DFT results

NaPuMoO4(SO4) in I-4 by DFT-HSE06 -> calculated band gap Eg 2.79 eV